Simulation summary

* aqueous equilibrium [Bi(H2O)8]³⁺ ⇌ [Bi(OH)(H2O)5]²⁺ + 2 H2O + H⁺: r2SCAN-D4/SMD//B3LYP-D4 with no outer waters and a literature proton hydration energy (remark: the same calculation in ωB97M-V/SMD missed its lab check; the method's mean absolute error on like measurements is 4.0 log units) acid dissociation constant (pKa) at 25 °C -1.6
* reversible dissociation of C6H9NO6(aq) to C6H8NO6⁻(aq) and H⁺(aq), ligand, in any protonation state: nitrilotriacetate: ωB97M-V/C-PCM//B3LYP-D4 with no outer waters and a literature proton hydration energy (remark: the same calculation in ωB97M-V/SMD missed its lab check) acid dissociation constant (pKa) at 25 °C 1.8
* aqueous acid–base equilibrium [RuO(O2)(OH)2(H2O)] ⇌ H⁺ + [RuO(O2)(OH)3]⁻, ligand, in any protonation state: peroxide: ωB97M-V/SMD//B3LYP-D4 with no outer waters and a literature proton hydration energy (remark: this method missed its lab check; the method's mean absolute error on like measurements is 4.1 log units; a ligand is largely a radical, so the oxidation state is only formal) acid dissociation constant (pKa) at 25 °C 0.8, ΔrG⦵(25 °C) 4.6 kJ/mol
* the aqueous equilibrium [WO(O2)(OH)2(H2O)2] ⇌ [WO2(O2)(OH)]⁻ + 2 H2O + H⁺, ligand, in any protonation state: peroxide: r2SCAN-D4/SMD//B3LYP-D4 with no outer waters and a literature proton hydration energy (remark: the same calculation in ωB97M-V/SMD missed its lab check; the method's mean absolute error on like measurements is 4.0 log units) acid dissociation constant (pKa) at 25 °C -0.4
* proton dissociation step [CeF(H2O)7]^2+ <=> [CeF(OH)(H2O)6]^+ + H^+ in water: PBE0-D3(BJ)/SMD//B3LYP-D4 with 12 explicit outer waters (remark: the same calculation in ωB97M-V/SMD missed its lab check; the method's mean absolute error on like measurements is 2.2 log units; a structure keeps a stray imaginary mode) acid dissociation constant (pKa) at 25 °C 8.3
* aqueous equilibrium [Sc(NH3)(H2O)7]³⁺ ⇌ [Sc(NH3)(OH)(H2O)4]²⁺ + 2 H2O + H⁺: DLPNO-CCSD(T)/CBS//B3LYP-D4 plus ωB97M-V/SMD solvation with no outer waters and a literature proton hydration energy (remark: the same calculation in ωB97M-V/SMD missed its lab check; the method's mean absolute error on like measurements is 4.4 log units) acid dissociation constant (pKa) at 25 °C -3.3
* the aqueous equilibrium [PbCl(H2O)3]⁺ ⇌ [PbCl(OH)(H2O)2] + H⁺: LC-ωPBE-D3(BJ)/SMD//B3LYP-D4 with no outer waters and a literature proton hydration energy (remark: the same calculation in ωB97M-V/SMD missed its lab check; the method's mean absolute error on like measurements is 4.1 log units) acid dissociation constant (pKa) at 25 °C 9.6
* acid dissociation equilibrium [Ru(NH3)3(H2O)3]³⁺ ⇌ [Ru(NH3)3(OH)(H2O)2]²⁺ + H⁺ in water: ωB97M-V/SMD//B3LYP-D4 with 12 explicit outer waters (remark: this method missed its lab check; the method's mean absolute error on like measurements is 1.6 log units) acid dissociation constant (pKa) at 25 °C 1.2, ΔrG⦵(25 °C) 6.8 kJ/mol
* addition of H2O to [Ge(HPO4)(OH)3]⁻ with loss of H⁺ to form [Ge(HPO4)(OH)4]²⁻ in aqueous media, ligand, in any protonation state: phosphate: PBE0-D3(BJ)/SMD//B3LYP-D4 with no outer waters and a literature proton hydration energy (remark: the same calculation in ωB97M-V/SMD missed its lab check; the method's mean absolute error on like measurements is 4.1 log units) acid dissociation constant (pKa) at 25 °C 10.1
* aqueous acid–base equilibrium [Ni(C2H6O7P2)(H2O)4] ⇌ H⁺ + [Ni(C2H5O7P2)(H2O)4]⁻, ligand, in any protonation state: 1-hydroxyethane-1,1-diphosphonate: ωB97M-V/SMD//B3LYP-D4 with 12 explicit outer waters (remark: this method missed its lab check; the method's mean absolute error on like measurements is 1.6 log units) acid dissociation constant (pKa) at 25 °C 4.9, ΔrG⦵(25 °C) 27.9 kJ/mol
* the aqueous equilibrium [Cr(OH)3(H2O)3] ⇌ [Cr(OH)4(H2O)2]⁻ + H⁺: r2SCAN-D4/SMD//B3LYP-D4 with 12 explicit outer waters (remark: the same calculation in ωB97M-V/SMD missed its lab check; the method's mean absolute error on like measurements is 2.6 log units) acid dissociation constant (pKa) at 25 °C 6.7
* acid dissociation [CdCl(H2O)5]⁺(aq) ⇌ [CdCl(OH)(H2O)3](aq) + H2O + H⁺(aq): r2SCAN-D4/SMD//B3LYP-D4 with no outer waters and a literature proton hydration energy (remark: the same calculation in ωB97M-V/SMD missed its lab check; the method's mean absolute error on like measurements is 4.0 log units) acid dissociation constant (pKa) at 25 °C 10.7
* the aqueous equilibrium [Ni(C2O4)(H2O)4] ⇌ [Ni(C2O4)(OH)(H2O)3]⁻ + H⁺, ligand, in any protonation state: oxalate: PBE0-D3(BJ)/SMD//B3LYP-D4 with 12 explicit outer waters (remark: the same calculation in ωB97M-V/SMD missed its lab check; the method's mean absolute error on like measurements is 2.2 log units) acid dissociation constant (pKa) at 25 °C 7.4
* dissociation step [Co(C2H3O2)(H2O)5]⁺ = [Co(C2H3O2)(OH)(H2O)4] + H⁺ (aqueous), ligand, in any protonation state: acetate: ωB97M-V/SMD//B3LYP-D4 with no outer waters and a literature proton hydration energy (remark: this method missed its lab check; the method's mean absolute error on like measurements is 4.1 log units) acid dissociation constant (pKa) at 25 °C 10.5, ΔrG⦵(25 °C) 59.9 kJ/mol
* aqueous acid–base equilibrium [NbOF2(OH)(H2O)2] ⇌ H⁺ + [NbOF2(OH)2(H2O)]⁻: ωB97M-V/C-PCM//B3LYP-D4 with no outer waters and a literature proton hydration energy (remark: the same calculation in ωB97M-V/SMD missed its lab check) acid dissociation constant (pKa) at 25 °C 2.0
* the aqueous equilibrium [In(C10H12N2O8)(H2O)2]⁻ ⇌ [In(C10H12N2O8)(OH)]²⁻ + H2O + H⁺, ligand, in any protonation state: ethylenediaminetetraacetate: ωB97M-V/SMD//B3LYP-D4 with no outer waters and a literature proton hydration energy (remark: this method missed its lab check; the method's mean absolute error on like measurements is 4.1 log units) acid dissociation constant (pKa) at 25 °C 6.4, ΔrG⦵(25 °C) 36.3 kJ/mol
* aqueous equilibrium C4H4O5²⁻ ⇌ C4H3O5³⁻ + H⁺, ligand, in any protonation state: L-malate: PBE0-D3(BJ)/SMD//B3LYP-D4 with no outer waters and a literature proton hydration energy (remark: the same calculation in ωB97M-V/SMD missed its lab check; the method's mean absolute error on like measurements is 3.8 log units) acid dissociation constant (pKa) at 25 °C 30.0
* [Ta(O2)2(OH)2(H2O)]⁻ = [Ta(O2)2(OH)3]²⁻ + H⁺ (aqueous), ligand, in any protonation state: peroxide: r2SCAN-D4/SMD//B3LYP-D4 with 12 explicit outer waters (remark: the same calculation in ωB97M-V/SMD missed its lab check; the method's mean absolute error on like measurements is 2.6 log units) acid dissociation constant (pKa) at 25 °C 7.0
* aqueous acid–base equilibrium [Al(C6H5O7)(H2O)3] ⇌ H⁺ + [Al(C6H5O7)(OH)(H2O)2]⁻, ligand, in any protonation state: citrate: LC-ωPBE-D3(BJ)/SMD//B3LYP-D4 with no outer waters and a literature proton hydration energy (remark: the same calculation in ωB97M-V/SMD missed its lab check; the method's mean absolute error on like measurements is 4.1 log units) acid dissociation constant (pKa) at 25 °C 5.4
* proton dissociation step [Pd(H2O)4]^2+ <=> [Pd(OH)(H2O)3]^+ + H^+ in water: DLPNO-CCSD(T)/CBS//B3LYP-D4 plus ωB97M-V/SMD solvation with no outer waters and a literature proton hydration energy (remark: the same calculation in ωB97M-V/SMD missed its lab check; the method's mean absolute error on like measurements is 4.4 log units) acid dissociation constant (pKa) at 25 °C -2.2
* [Ce(SO4)2(H2O)6]⁻ = [Ce(SO4)2(OH)(H2O)5]²⁻ + H⁺ (aqueous), ligand, in any protonation state: sulfate: LC-ωPBE-D3(BJ)/SMD//B3LYP-D4 with no outer waters and a literature proton hydration energy (remark: the same calculation in ωB97M-V/SMD missed its lab check; the method's mean absolute error on like measurements is 4.1 log units) acid dissociation constant (pKa) at 25 °C 15.8
* aqueous acid–base equilibrium [MoO2(C2H4NO2)(OH)(H2O)] ⇌ H⁺ + [MoO3(C2H4NO2)(H2O)]⁻, ligand, in any protonation state: glycinate: r2SCAN-D4/SMD//B3LYP-D4 with 12 explicit outer waters (remark: the same calculation in ωB97M-V/SMD missed its lab check; the method's mean absolute error on like measurements is 2.6 log units) acid dissociation constant (pKa) at 25 °C -2.3
* aqueous acid–base equilibrium [Cu(C3H2O4)(H2O)3] ⇌ H⁺ + [Cu(C3H2O4)(OH)(H2O)2]⁻, ligand, in any protonation state: malonate: LC-ωPBE-D3(BJ)/SMD//B3LYP-D4 with no outer waters and a literature proton hydration energy (remark: the same calculation in ωB97M-V/SMD missed its lab check; the method's mean absolute error on like measurements is 4.1 log units) acid dissociation constant (pKa) at 25 °C 9.8
* the aqueous equilibrium [Fe(C3H2O4)(H2O)4]⁺ ⇌ [Fe(C3H2O4)(OH)(H2O)3] + H⁺, ligand, in any protonation state: malonate: r2SCAN-D4/SMD//B3LYP-D4 with no outer waters and a literature proton hydration energy (remark: the same calculation in ωB97M-V/SMD missed its lab check; the method's mean absolute error on like measurements is 4.0 log units) acid dissociation constant (pKa) at 25 °C 0.9
* aqueous dissociation ([ZrF(OH)(H2O)6]^2+ = [ZrF(OH)2(H2O)4]^+ + H2O + H^+): r2SCAN-D4/SMD//B3LYP-D4 with no outer waters and a literature proton hydration energy (remark: the same calculation in ωB97M-V/SMD missed its lab check; the method's mean absolute error on like measurements is 4.0 log units) acid dissociation constant (pKa) at 25 °C -1.9
* the aqueous equilibrium [Ir(OH)3(H2O)3] ⇌ [Ir(OH)4(H2O)2]⁻ + H⁺: PBE0-D3(BJ)/SMD//B3LYP-D4 with no outer waters and a literature proton hydration energy (remark: the same calculation in ωB97M-V/SMD missed its lab check; the method's mean absolute error on like measurements is 4.1 log units) acid dissociation constant (pKa) at 25 °C 12.9
* the aqueous equilibrium [Cu(NH3)2(H2O)4]²⁺ ⇌ [Cu(NH3)2(OH)(H2O)2]⁺ + H2O + H⁺: PBE0-D3(BJ)/SMD//B3LYP-D4 with no outer waters and a literature proton hydration energy (remark: the same calculation in ωB97M-V/SMD missed its lab check; the method's mean absolute error on like measurements is 4.1 log units) acid dissociation constant (pKa) at 25 °C 8.1
* dissociation of protonated C6H5NO2 in water (C6H6NO2⁺ ⇌ C6H5NO2 + H⁺), ligand, in any protonation state: picolinate: ωB97M-V/C-PCM//B3LYP-D4 with no outer waters and a literature proton hydration energy (remark: the same calculation in ωB97M-V/SMD missed its lab check) acid dissociation constant (pKa) at 25 °C -1.8
* the aqueous equilibrium [Ru(NH3)(H2O)5]²⁺ ⇌ [Ru(NH3)(OH)(H2O)4]⁺ + H⁺: DLPNO-CCSD(T)/CBS//B3LYP-D4 plus ωB97M-V/SMD solvation with no outer waters and a literature proton hydration energy (remark: the same calculation in ωB97M-V/SMD missed its lab check; the method's mean absolute error on like measurements is 4.4 log units) acid dissociation constant (pKa) at 25 °C 11.4
* dissociation step [Ni(NO3)(H2O)5]⁺ = [Ni(NO3)(OH)(H2O)4] + H⁺ (aqueous), ligand, in any protonation state: nitrate: PBE0-D3(BJ)/SMD//B3LYP-D4 with no outer waters and a literature proton hydration energy (remark: the same calculation in ωB97M-V/SMD missed its lab check; the method's mean absolute error on like measurements is 4.1 log units) acid dissociation constant (pKa) at 25 °C 13.7
* aqueous equilibrium [Ce(H2O)9]⁴⁺ ⇌ [Ce(OH)(H2O)7]³⁺ + H2O + H⁺: ωB97M-V/SMD//B3LYP-D4 with no outer waters and a literature proton hydration energy (remark: this method missed its lab check; the method's mean absolute error on like measurements is 4.1 log units) acid dissociation constant (pKa) at 25 °C -11.8, ΔrG⦵(25 °C) -67.3 kJ/mol
* the aqueous equilibrium [MoO(O2)2(H2O)2] ⇌ [MoO(O2)2(OH)]⁻ + H2O + H⁺, ligand, in any protonation state: peroxide: ωB97M-V/C-PCM//B3LYP-D4 with no outer waters and a literature proton hydration energy (remark: the same calculation in ωB97M-V/SMD missed its lab check) acid dissociation constant (pKa) at 25 °C -4.7